DFT results

Calculations on V4CoIr4 (I4/mmm) with r2SCAN meta-GGA yield a D(EF) of 0.72 per eV per atom.
Calculations on triclinic BaCu(SO4)2 (P-1) with r2SCAN meta-GGA yield a magnetic moment per atom of 0.00 Bohr magnetons per atom.